First-principles data

Q: What does DFT (r2SCAN) give for MgTi₂Ir₃ in P-3m1, No. 164?
A: The ρ is 13.03 g cm⁻³, the signed distance to the hull of all other phases (positive above) is 44 meV atom⁻¹, the cohesive energy of the solid is 6.26 eV per atom and the density of states at the Fermi energy is 0.69 per eV per atom.

Q: What does DFT (r2SCAN) give for CsHf₂Sb₃O₁₂ in R-3c, No. 167?
A: The ρ is 5.31 g cm⁻³, the signed distance to the hull of all other phases (positive above) is 160 meV atom⁻¹ and the cohesive energy of the solid is 5.24 eV per atom.

Task: estimate the RPBE result for the (0001) surface plane of zirconium monobromide (ZrBr) in R-3m, No. 166.
Answer: ΔE_OH* (RPBE) 0.48 eV, ΔE_OOH* (RPBE) 4.98 eV and OH adsorption energy minus OOH adsorption energy using the RPBE functional -4.5 eV

Task: estimate the r2SCAN+rVV10 result for Rb₄OI in P4/nmm, No. 129.
Answer: shear elastic modulus 5 GPa and modulus of elasticity in tension 12 GPa

Task: estimate the DFT (r2SCAN) result for La3Al2O7 in I4/mmm.
Answer: shear elastic modulus 107 GPa and modulus of elasticity in tension 271 GPa

Q: What does HSE06+D3 give for BaCdAsF in P4/nmm?
A: The calculated minimum direct band gap is 1.65 eV, the calculated band gap in the presence of spin-orbit coupling is 1.54 eV, the ρ is 6.41 g cm⁻³ and the signed distance to the hull of all other phases (positive above) is -23 meV atom⁻¹.

Q: What does DFT (r2SCAN) give for Ni₅Zn₂Si in I4/mmm, No. 139?
A: The net magnetization is 0.0 μ_B/atom.

Q: What does hybrid DFT (HSE06) give for LiGeBO₄ in I-4, No. 82?
A: The calculated minimum direct band gap is 7.06 eV.

Task: estimate the DFT (r2SCAN) result for rocksalt niobium monoxide in Fm-3m, No. 225.
Answer: ΔH_f -1.4 eV per atom
As measured, NbO (Pm-3m) has a formation enthalpy of -405.8 kJ/mol (298 K).

Q: What does DFT (r2SCAN) give for VFe₂B₄(001) surface in Immm, No. 71 (remark: on (001), O next to Fe, H to B and Fe)?
A: The dissociative adsorption barrier of gas-phase H₂O (r2SCAN) is 0.40 eV, the r2SCAN activation energy for dissociation of adsorbed H₂O is 0.96 eV and the E_TS(H₂O dissociation, r²SCAN) is 0.403 eV.

Q: What does DFT (r2SCAN) give for the (151) surface of Sr3Rh2Sn7 in Cmmm (remark: on (151), with the saddle 0.18 eV below the gas)?
A: The dissociative adsorption barrier of gas-phase H₂O (r2SCAN) is 0.00 eV.

Task: estimate the DFT (r2SCAN) result for SrCuZn(PO₄)₂ in P-1, No. 2.
Answer: ΔH_f -2.3 eV per atom

Q: What does r2SCAN+rVV10 give for CoGa₃(NO₂)₄(NO₃)₁₆(10-1) surface in C2, No. 5 (without spin polarization)?
A: The E_surf is 0.2 J/m^2.

Q: What does DFT (r2SCAN) give for α-hafnium tungstate(110) surface?
A: The E_surf is 0.7 J/m^2.

Task: estimate the DFT (r2SCAN) result for Fe₇Rh(110) surface in Im-3m, No. 229.
Answer: E_surf 2.4 J/m^2

Q: What does DFT (r2SCAN) give for Lu16V15SbO64 in I-4m2?
A: The ρ is 6.35 g cm⁻³, the signed distance to the hull of all other phases (positive above) is 14 meV atom⁻¹ and the cohesive energy of the solid is 6.57 eV per atom.

Task: estimate the hybrid DFT (HSE06) result for Rb₂Zn₃GeP₄ in C222, No. 21.
Answer: calculated band-gap energy 0.8 eV

Q: What does DFT (r2SCAN) give for Hg₈Bi in P-1, No. 2?
A: The average volume per atom is 28 Å³ per atom.

Q: What does DFT (r2SCAN) give for Cs₂Rh₃S₆ in C2/m, No. 12?
A: The net magnetization is 0.0 μ_B/atom.

Q: What does r2SCAN+U give for copper titanate (CuTiO₃) in P-1, No. 2?
A: The maximum on-site magnetic moment is 0.71 Bohr magnetons, the J_s is 0.00 T and the energy of the lowest non-ferromagnetic order relative to the ferromagnetic state is -5 meV per magnetic atom.

Task: estimate the r2SCANh result for Li₁₆Tl₁₅Zn₁₆PdS₃₂ in P1, No. 1 (remark: the magnetic order is undecided).
Answer: maximum on-site magnetic moment 0.65 Bohr magnetons and J_s 0.01 T

Q: What does r2SCAN+rVV10 give for Hg₈Cd₇MoTe₈S₈ in P1, No. 1?
A: The average volume per atom is 30 Å³ per atom.

Task: estimate the DFT (r2SCAN) result for HfZr₂N₂ in C2/m, No. 12.
Answer: average volume per atom 14 Å³ per atom

Task: estimate the r2SCAN+rVV10 result for La₅Bi₃ in P6₃/mcm, No. 193 (remark: the magnetic order is undecided).
Answer: maximum on-site magnetic moment 0.30 Bohr magnetons, J_s 0.07 T, absolute DOS spin polarization at E_F 17 % and energy of the lowest non-ferromagnetic order relative to the ferromagnetic state 1 meV per magnetic atom